First-principles data

## Au2In2Sn3 (I4mm), Ag-on-In substitution (Ag_In) (12-fold site), 1 out of 10
DFT-PBEsol results
density of states within about 0.4 eV of the Fermi level: 0.394 states/eV per atom

## FeMn2V3 (P4/mmm), Ni-on-Mn substitution (Ni_Mn), 1 out of 8
DFT-r2SCAN results
remark: doubtful
lattice constant a: 2.973 Å
lattice constant c: 8.953 Å
mean distance from the doped site to its 8 nearest neighbours: 2.571 Å
change in volume per atom: -0.916 %

## Ni3In (P63/mmc), Si substituting for In, 1 in 6
DFT-HSE06 results
density of states within about 0.4 eV of the Fermi level: 0.331 states/eV per atom
spin polarisation near the Fermi level: -23.98 %
largest spin moment on one atom: 0.682 μB

## In3SbTe2 (P-3m1)
DFT-r2SCAN results
volume: 29.4 Å³ per atom

## PbCdSTe (R3m), (11-20) surface, 4.2 Å film
PET-OMat-S (machine-learned potential) results
surface energy: 0.07 J/m²

## Hg2Se2Te3Zn3 (R3m), (11-20) facet, d_slab = 4.3 Å
DFT-PBEsol results
ionization potential: 5.37 eV

## Al4LaSc (F-43m), Zr-on-La substitution (Zr_La), doped with 25% zirconium
DFT-HSE06 results
density of states within about 0.4 eV of the Fermi level: 0.417 states/eV per atom

## Ca3N3V (Cmcm), (0 0 1) facet, d_slab = 5.0 Å
DFT-PBEsol results
electron affinity: 2.05 eV

## GeTa (P213), (0 0 1) facet, d_slab = 10.2 Å
HSE12 results
calculated band gap: 0.00 eV

## PdSe6I2, As substituting for Se (site 2 of 3) in a sheet, 1 in 24
HSE06+D3(BJ) results
calculated widest gap near the Fermi level: 1.490 eV
calculated gap between filled and empty levels: 1.490 eV
net spin moment of the cell: 1 μB
largest spin moment on one atom: 0.425 μB

## CrCu2Na2Te4 (C2/m)
r²SCAN+rVV10 results
formation energy: -0.53 eV per atom

## CScSnZr (P-3m1), Nb-on-Sc substitution (Nb_Sc), 1 out of 8
r²SCAN+SOC results
remark: doubtful: the average over energy may be far from the value at the Fermi level itself, and can even change the other way
density of states within about 0.4 eV of the Fermi level: 0.391 states/eV per atom

## Li2Rb2S3TeZn2 (C2)
MACE-MPA-0 (machine-learned potential) results
bulk modulus: 23 GPa

## Co2Ga3Mn (P4/mmm), (1 1 0) facet, d_slab = 7.8 Å
DFT-HSE06 results
density of states within about 0.2 eV of the Fermi level: 0.220 states/eV per atom
spin polarisation near the Fermi level: 1.22 %
largest spin moment on one atom: 4.019 μB

## BiMgZn, neutral Mg on the Bi site (Mg_Bi) in a sheet, 24-atom supercell, elemental reference states
WC results
remark: doubtful: it includes the strain energy of another functional's geometry
formation energy: 1.00 eV

## BSe, two-dimensional structure
DFT-r2SCAN results
lattice constant a: 3.261 Å
height between the outermost atoms: 3.523 Å